Computed values

[r²SCAN] amorphous InGaZnO4 (cooled at 3 K/ps), Ga atom (with a share of the trapped electrons; neighbours O at 1.86 and 1.87 Å; nearest metal Ga at 2.56 Å; 3.53 Å from the defect) at an O vacancy holding one H (charge -1; as H on metal; the missing O was bonded to 1 Ga and 2 Zn; nearest metals Ga at 1.8 Å, Zn at 2.0 Å, Zn at 2.7 Å, Ga at 3.0 Å and Ga at 3.3 Å) (remark: a learned potential made the glass; metals trap two of the electrons, and in HSE06 such forms are almost never as stable as charge +1; includes a lasting rearrangement of the glass): excess s-electron population in the atomic sphere over that of the same atom in the absence of the defect = 0.23